DFT results

We ran r2SCAN on Mn incorporated on the Zn sublattice (site 4 of 4) in Zn4CdMgO6 (space group P1, triclinic) (1 in 8) and found that its computed max. energy gap near EF is 0.359 eV and its computed HOMO-LUMO gap is 0.201 eV.
When Cd incorporated on the In sublattice in zinc-blende indium antimonide (space group F-43m, cubic) (1 in 16) is calculated with mBJ, the computed max. energy gap near EF is 0.336 eV and the computed HOMO-LUMO gap is 0.000 eV. In the lab, undoped InSb (zincblende, F-43m) shows a band gap of 0.17 eV (300 K).